Sr3Sb2O4Te2 [R-3m, #166] by rVV10 (remark: without LO-TO splitting) => highest Γ-point phonon frequency 392 cm^-1